First-principles data

clean C54-TiSi2(001), surface Ti atom (bonded to 8 Si, and to Cl and Ta of the adsorbate; level with the adsorbate-free surface's top heavy atom; one of 2 alike) beside reacted TaCl5 (split into Cl4Ta (on Si and Ti) and Cl (on Ti)), θ = 0.64 nm⁻² by r²SCAN ΔSCF on r²SCAN+rVV10 geometries (remark: its lab check passed, but had no case like this; the thin slab distorts; the surface is metastable, as it has a lower form; its calibration, in a metal, may not carry over; other products may be lower) -> core-level Ti 2p3/2 binding energy (from the Fermi level, calibrated to one measured line) 454.01 eV
TiN(111) slab capped by a complete O plane in place of the next N plane, with one O–H bond per three capping O atoms, surface Ti atom (bonded to 3 O and 3 N; 1.1 Å below the surface's top heavy atom; one of 12 alike) by PBEsol ΔSCF on r²SCAN+rVV10 geometries (remark: its lab check passed, but had no case like this; an idealized termination; its calibration, in a metal, may not carry over) -> core-level Ti 2p3/2 binding energy (from the Fermi level, calibrated to one measured line) 455.03 eV